DFT results

Formula; Space group; Case; experimental value; Functional; Remark; Result
NaLaO2; R3m; -; -; PET-MAD-S 1.6 (machine-learned potential); without LO-TO splitting; highest zone-center phonon 409 cm-1
intermetallic MgTiPtZn; F4̄3m; -; -; HSE12s; -; volume 15.5 Å³/atom
zincblende GaN; F4̄3m; +1.5% shear strain between [110] and [001]; "unstrained GaN (zinc blende, F-43m): electronic permittivity 5.35 (single crystal, 300 K); unstrained GaN (zincblende, F-43m): refractive index 2.5 (at 413 nm)"; DFT-PBEsol; -; "lowest optical phonon at the zone centre (negative if imaginary) 530.0 cm⁻¹; mean electronic relative permittivity 5.947; long-wavelength refractive index (mean over directions) 2.439"
AgCuGa2SeSTe2; P1; -; -; SevenNet-l3i5 (machine-learned potential); -; formation energy -0.37 eV/atom
Ag₂CdI₄ (silver cadmium iodide); P4̄2m; -; -; TM; -; formation energy -0.47 eV/atom
intermetallic MgMnPt₂; Pmmm; at 4.5 GPa; -; DFT-HSE06; -; magnetic moment 0.00 μB/atom
Rh2PtAl; P4/mmm; -; -; DFT-PBEsol; -; "resistivity times mean free path, ρλ (mean over directions) 7.366 10⁻¹⁶ Ω m²; resistivity times mean free path, ρλ (in the basal plane) 7.372 10⁻¹⁶ Ω m²; resistivity times mean free path, ρλ (along c) 7.355 10⁻¹⁶ Ω m²; Poisson's ratio (Hill average) 0.314; longitudinal speed of sound in a polycrystal 5.503 km/s; transverse speed of sound in a polycrystal 2.865 km/s"
intermetallic Sr₂IrZn; Cm; -; -; DFT-HSE06; -; volume 33.2 Å³/atom